First-principles data

* CaPtCuGa2(100) slab (I-4m2), 8.2 Å thick: DFT-LDA work function 3.9 eV